DFT results

RhRuSb2 (#31)
functional: r2SCAN+rVV10
average volume per atom: 18 Å³ per atom

Nb2O5 (#5)
functional: DFT-r2SCAN
ion-clamped dielectric constant: 5.21
minimum optical vibrational frequency: 65 cm^-1
frequency of the highest optical mode at the Γ point (LO–TO splitting included): 989 cm^-1
maximum principal refractive index n_max: 2.29
largest principal Born effective charge of Nb: 9.55 e

As2O2S (Pmn21)
functional: r2SCAN+rVV10
formation energy from the elements: -0.9 eV atom⁻¹

HgLiSbS3 (#9)
functional: DFT-r2SCAN
ion-clamped dielectric constant: 7.63